- HfGeSi2O8 [Immm], on the lattice of HfSnSi2O8: HSE03 calculated direct gap Eg,dir 3.468 eV